Computed values

formula & symmetry & case & method & calculated band-gap energy [eV] & observed \\
\hline
PtLaGe3 (100) surface & I4mm & 9.0 Å film & HISS & 0.0 & - \\
rock-salt SrPo & - & - & rev-vdW-DF2 & 1.5 & - \\
K2NbCl6 & P-3m1 & (10-10) surface, 11.9 Å film & PBEsol+DMFT & 0.0 & - \\
NiMgSi (010) surface & Pnma & 4.0 Å film & r²SCAN & 0.0 & - \\
Pt3SeS5 & Cm & - & r²SCAN+D3(BJ) & 0.6 & - \\
SiTe & C2 & - & DFT-LDA & 0.2 & SiTe (amorphous): optical gap 1.24 eV (mobility edge to mobility edge transition, pump-probe reflectivity) \\
Fr2Te3 & Cmc21 & - & HSE12 & 1.5 & - \\
Mo4Ta5Hf & P4/mmm & - & HSE & 0.0 & - \\